Simulation summary

Within hybrid DFT (HSE06), a neutral titanium-on-copper antisite defect (Ti_Cu) in Cu1 Pd1 Rh1 Ti1 [Pmmm] (32-atom simulation cell) is found to have a density of states within about 0.4 eV of the Fermi level of 0.340 states/eV per atom.
A (001) slab of Nb9 Ta2 [C2/m] (12.4 Å thick film) was studied in DFT-PBEsol, where its density of states within about 0.2 eV of the Fermi level equals 1.278 states/eV per atom.
Antimony on the arsenic site (Sb_As) (site 4 of 4) in As7 Ga6 In1 [Imm2] (1/14 substitution) was studied in HSEsol+SOC, where its calculated widest gap near the Fermi level equals 0.802 eV and its calculated gap between filled and empty levels equals 0.802 eV.
The (11-20) surface of WMo3Ru4 [P-6m2] (6.9 Å film) was studied in hybrid DFT (HSE06) (remark: doubtful: it includes the strain energy of another functional's geometry), where its surface energy equals 2.9 J/m².